When S on N's site next to a vacancy of Ga in wurtzite GaN (P63mc) (charge +1, spin 3/2, about C3v symmetry, nucleus: Ga with 3 N at 1.92 to 1.93 Å and 1 S at 2.29 Å, 3.32 Å from the atom with the most spin, mean of 3 alike) is calculated with DD-PBE0 on HSE06 geometries (remark: the ground state is unsure), the ⁶⁹Ga quadrupolar coupling constant CQ is 31.5 MHz and the Voronoi spin population of the atom is 0.008 electrons.
When Br on O's site in beta-Ga2O3 (C2/m) (charge +2, spin 1/2, on the O site with 3 Ga at a mean 1.91 Å, about C1 symmetry, nucleus: Ga with 4 O at 1.80 to 1.93 Å, 1.93 Å from the atom with the most spin) is calculated with PBEsol on HSE06 geometries (remark: this charge is never the stable one), the ⁶⁹Ga quadrupolar coupling constant CQ is 26.5 MHz and the Voronoi spin population of the atom is -0.004 electrons.